- Cu2Ge5SiSr2 (No. 38): r2SCAN meta-GGA calculated density 5.880 g/cc, mean nearest-neighbour (NN) spacing 2.618 Å, length of lattice vector a 6.249 Å, lattice constant b 6.294 Å, length of lattice vector c 9.960 Å, average Cu-site bond length (5 nearest neighbors) 2.483 Å